First-principles data

crystal  space group  system  method  remark  result
tetragonal LaPd₂Si₂  I4/mmm, No. 139  -  PET-OMAD-S (machine-learned potential)  without LO-TO splitting  highest optical phonon frequency at Γ 359 1/cm
ScMoGa2  Pmm2  +2% biaxial strain in the (001) plane  GGA-PBE  -  cell volume per atom 17.8 A^3/atom